Calculated properties

TM gives PtNi3Se6 [R3] a calculated band gap of 0.00 eV.
HSE06+D3(BJ) gives BiInSb2S6 [Cm] (at 8 GPa) a calculated band gap of 0.93 eV.
DFT (r2SCAN) gives In2Ga2As3Sb [P3m1] (+1% biaxial strain in the (0001) plane, other dimensions held) a calculated band gap of 0.00 eV.
HISS gives CsZn4BiAs2 [P4/mmm] (-2% uniaxial strain along [001]) (remark: doubtful) a calculated band gap of 0.28 eV.
AM05 gives ordered HfGe0.5Si0.5O4 [C2/m] a calculated band gap of 1.57 eV.
DFT (LDA) gives ordered Cd0.75Hg0.25S0.25Te0.75 [R3m] a calculated band gap of 0.00 eV.
TASK predicts that strontium scandate [P2_1/m] has a calculated band gap of 5.31 eV.
DFT (r2SCAN) predicts that NaYSeTe [I2_12_12_1] (remark: doubtful: it relaxed to a cell whose proportions differ from the given one's by over 8%) has a calculated band gap of 2.65 eV.
hybrid DFT (HSE06) predicts that Ta2NbWMo2 [Cmmm] has a calculated band gap of 0.00 eV.
HSE12 predicts that Zr2Fe2Al [Immm] has a calculated band gap of 0.00 eV.
B1WC gives ScInO3 [P6_3/mmc] a calculated band gap of 3.38 eV.
hybrid DFT (HSE06) predicts that lithium tetraiodoaluminate [I-4] (-1% biaxial strain in the (100) plane) has a calculated band gap of 4.81 eV.